First-principles data

Ge substituting for As in Cs2SrCdAs2 (P-4m2) (1 in 16) was studied in r²SCAN, where its net magnetic moment of the simulation cell (spin only) equals 1 Bohr magnetons and its max. atomic spin moment m_s equals 0.487 Bohr magnetons. ThRuSi3 (I4mm) was studied in GGA-PBEsol, where its DOS near E_F (about ±0.4 eV) equals 0.393 states/eV per atom. A (110) slab of CuFeHf₂ (Fm3̄m) (thickness t = 4.5 Å) was studied in r²SCAN, where its surface energy per unit area equals 1.91 J/m2. Within GGA-PBEsol, a (112̄0) slab of IrBa (R3̄m) (thickness t = 8.7 Å) is found to have a spin polarisation near the Fermi level of -1.83 % and a max. atomic spin moment m_s of 0.038 Bohr magnetons. Sc4TaS2 (Cmcm) was studied in vdW-DF-cx (remark: doubtful: it includes the strain energy of another functional's geometry), where its formation energy equals -0.99 eV atom⁻¹. PtSn₂S₅Se (Cm) was studied in HISS, where its CBM effective mass equals 0.81 m_0. A (100) slab of ordered In₀.₅Al₀.₅S (C2) (thickness t = 10.0 Å) was studied in HSEsol, where its calculated minimum direct band gap equals 1.912 eV. Within GGA-PBEsol, a (110) slab of Ni₄CoFe (Pmm2) (thickness t = 4.0 Å) is found to have a DOS near E_F (about ±0.2 eV) of 1.280 states/eV per atom and a max. atomic spin moment m_s of 2.858 Bohr magnetons.